r²SCAN gives intermetallic Zr₂CoGa₈ [P4/mmm, #123] a magnetization M of 0.0 μB/atom.
r2SCAN+rVV10 predicts that Li₆NaRbSi₈O₂₀ [P2/m, #10] has a magnetization M of 0.0 μB/atom.
r²SCAN predicts that LuLaSiO₅ [P2₁/c, #14] has a volume of 13 Å³ per atom.
r²SCAN predicts that the magnesium manganese nitride MgMn₄N₅ [P1, #1] has a volume of 11 Å³ per atom.
r²SCAN predicts that intermetallic BaSc₄Ru₄ [Pmmn, #59] has a magnetization M of 0.0 μB/atom.
Experiment gives Ge (Fd-3m) a surface energy of 1.06 J/m² ({111} implied). r²SCAN predicts that the type-I clathrate Ge(211) surface [Pm-3n, #223] has a surface energy of 0.9 J/m2.
r²SCAN gives Ti₂KAs₂O [I4/mcm, #140] a B0 of 53 GPa.
r²SCAN predicts that Ta₈SeS [C2/m, #12] has a shear modulus μ of 50 GPa and an E-modulus of 128 GPa.
r²SCAN gives the (101) surface of V6WRu [I4/mmm] a work function φ of 4.2 eV.
r²SCAN gives the intermetallic W₂Tc₃(221) surface [P4₂/mnm, #136] a surface energy of 3.3 J/m2.
r2SCANh gives a neutral vacant O site (Vac_{O}) in scheelite-type MoBaO₄ [I4₁/a, #88] a total magnetic moment change ΔM upon vacancy formation of 0.00 μB.
HSE06+D3 gives GeSi₁₁C₁₂ [Pm, #6] a formation energy from the elements of -0.3 eV per atom.